{"formula": "Mg₅SrTe₆", "sg": "C2/m, monoclinic", "xc": "B1WC", "computed energy band gap [eV]": 1.76}
{"formula": "Sc2SbO2", "sg": "I4/mmm", "xc": "HSE", "computed energy band gap [eV]": 0.00}